DFT results

[r2SCAN+rVV10] Ba6AuBi2I3 in C2/m: net spin moment = 0.00 μB/atom